First-principles data

Hf6NiBi2 (space group P-62m), (11-21) surface, no spin by r²SCAN -> surface energy per unit area 1.58 J m⁻²
tetragonal Bi2Ba5O2(101) surface (space group P4/mmm) by r²SCAN+rVV10 -> surface energy per unit area 0.60 J m⁻²
BiMnInO5 (space group Pbam), (021) surface by r²SCAN+U -> surface energy per unit area 0.95 J m⁻²
Cd2ZrO4 (space group C2/m), (201) surface by r²SCAN (remark: perhaps lowered by a distortion) -> surface energy per unit area 0.75 J m⁻²
hexagonal Ti3Mg2O8(0001) surface (space group P63mc) by r²SCAN+U (remark: may be polar) -> surface energy per unit area 1.16 J m⁻²
monoclinic ordered AgBTe0.5S1.5(001) surface (space group C2) by r²SCAN -> surface energy per unit area 0.19 J m⁻²
epsilon-FeSi (space group P213), (221) surface by r²SCAN -> surface energy per unit area 2.26 J m⁻²
orthorhombic Al5Cu5Sr2(101) surface (space group Cmmm) by r²SCAN -> surface energy per unit area 1.16 J m⁻²
cubic Ag3LiO4(100) surface (space group P-43n) by r²SCAN -> surface energy per unit area 0.89 J m⁻²
orthorhombic ScSbTe(001) surface (space group Pnma) by r²SCAN+rVV10 -> surface energy per unit area 0.67 J m⁻²
tetragonal BeCu2GeS4(001) surface (space group I-42m) by r²SCAN -> surface energy per unit area 0.65 J m⁻²
monoclinic Hg2SiF5(100) surface (space group P21/m) by r²SCAN+rVV10 (remark: perhaps lowered by a distortion) -> surface energy per unit area 0.24 J m⁻²
Mg5Te4S (space group I-4), (120) surface by r²SCAN+rVV10 -> surface energy per unit area 0.51 J m⁻²
A15 Mo3Si(110) surface (space group Pm-3n) by r²SCAN -> surface energy per unit area 2.77 J m⁻²
orthorhombic Sc4Sb3Te(010) surface (space group Cmmm) by r²SCAN -> surface energy per unit area 0.54 J m⁻²
rhombohedral RuMo4(01-15) surface (space group R-3m) by r²SCAN -> surface energy per unit area 2.82 J m⁻²